bare Mo(110) surface versus an amorphous Si3N4 surface with 4.3 NH2 per nm² and 4.3 NH per nm², initial uptake of bis(tert-butylimido)bis(dimethylamido)molybdenum after the inhibitor 3-hexyne (100 Pa; a layer with a one-molecule gap in each cell wherever it stays), precursor gas at 10 Pa; transition-state theory on rev-vdW-DF2//r2SCAN+rVV10 (no better than guessing on published processes) (remark: this method missed its lab check on sticking probabilities; first steps on ideal surfaces, not a film's selectivity; one patch of a glass that a learned potential made; the slab has a lower form; this approach missed its lab check on selectivity; uptake on Mo(110) is rough); log10 of the uptake rate on Mo(110) over that on Si3N4 (150 °C): -30.4; log10 of the uptake rate on Mo(110) over that on Si3N4 (250 °C): -25.0; log10 of the uptake rate on Mo(110) over that on Si3N4 (350 °C): -21.4